DFT results

- CsHSe (space group R3m), neutral Se vacancy, 36-atom cell, from the pure elements: r²SCAN ΔEf 2.35 eV
- HgTe (space group P3221), Co substituting for Hg, 16.7% Co: GGA-PBEsol doped-site bond distance d_avg, averaged over the 2 nearest neighbours 2.634 Å, per-atom volume change ΔV/V0 -9.636 %
- Sn3S2Se4 (space group C2/m): DFT-LDA lowest q = 0 optical phonon frequency ν_opt (minus sign if imaginary) 42.94 cm-1
- ZrCrMo5P4 (space group Amm2): v2-sregTM near-Fermi-level density of states (DOS, window half-width ≈ 0.4 eV) 0.594 states/eV per atom, spin polarization near EF 14.09 %, largest local spin magnetic moment μ_spin 1.954 Bohr magnetons